{"compound": "Ca6AgIn3", "space_group": "P21/m", "method": "DFT-r2SCAN", "volume [Å^3/atom]": 29.5}